Sc5Si3 on Si(001), with segregated Se
functional: r²SCAN
interface energy: 0.51 J/m²

Fd-3m TiW (110) [bcc (110)]/Pm-3m lanthanum aluminate (110) stack
functional: r²SCAN+rVV10 with HSE06 band edges
remark: this method failed a lab check: a barrier's change between two metals on one substrate
electron barrier: 0.41 eV
hole barrier: 4.46 eV

I-42d ZnSnAs2(101) on I-42d CuInSe2(101), fit 2
functional: r²SCAN+rVV10
remark: this method missed its lab check
valence offset (film less substrate): 0.08 eV
conduction offset (film less substrate): 0.34 eV

Ag3Sb/indium phosphide (001) interface
functional: r²SCAN
interface energy: 0.59 J/m²